Computed values

* InGaZnO4 in the amorphous phase, O atom (bonded to 1 In, 1 Ga and 2 Zn; 3.48 Å from the defect) at an O vacancy holding one H (charge +1; as H on metal; the missing O was bonded to 1 In and 3 Zn; nearest metals Zn at 1.9 Å, Zn at 2.0 Å, In at 2.0 Å, Zn at 2.8 Å and Zn at 3.3 Å): LAK on r2SCAN geometries (remark: such values missed their lab check; a learned potential made the glass; includes a lasting rearrangement of the glass) oxygen-17 quadrupolar coupling C_Q -2.69 MHz